Calculated properties

| formula | space group | case | method | result | lab value |
|---|---|---|---|---|---|
| Ga2AlPAs2 | Imm2 | +1% biaxial strain in the (001) plane, other dimensions held | mBJ | calculated band gap E_g 1.91 eV | - |
| rock-salt TiN | - | - | DFT-PBEsol | bulk modulus 301 GPa | bulk modulus 277 GPa |
| fluorite-type AuIn2 | - | - | DFT-PBE | D(E) averaged from about 0.2 eV below to about 0.2 eV above E_F 0.347 states/eV per atom; Fermi-surface average of v_F 11.72 10⁵ m/s; Hill shear modulus 16.75 GPa; Young's modulus (Voigt–Reuss–Hill average) 45.72 GPa; C11 77.12 GPa; C12 45.91 GPa | - |
| Sc2Ge2Te5 | P-3m1 | +2.4% biaxial strain in the (0001) plane | rev-vdW-DF2 | strain component in the direction normal to (0001) -1.734 % | - |